Calculated properties

- tetragonal Ge2Ni2Yb (I4/mmm, tetragonal), -1.5% uniaxial strain along [001]: r²SCAN mean transverse strain 0.547 %
- orthorhombic HgSe4Zn3 (Pmm2, orthorhombic): GGA-PBEsol elastic Debye temperature 228.5 K
- NaCaScF6 (P3): r²SCAN (remark: doubtful) mean electron effective mass 5.27 m_e
- CsCl-type CoFe, +4.5% biaxial strain in the (110) plane, other dimensions held: LDA density of states within about 0.2 eV of the Fermi level 0.896 states/eV per atom, mean Fermi velocity 3.325 10⁵ m/s, spin polarisation near the Fermi level -64.47 %, largest spin moment on one atom 2.722 μB, magnetocrystalline anisotropy (positive for an easy axis) -0.042 meV/atom, magnetocrystalline anisotropy per volume (positive for an easy axis) -0.585 MJ/m³; vs experiment: unstrained Fe0.5Co0.5 (alloy): magnetic anisotropy constant = -0.0068 MJ/m³ (293 K, K1); unstrained CoFe (Pm-3m): ordered moment = 2.8 μB (for Fe, ordered alloy, approximate, neutron diffraction and magnetization)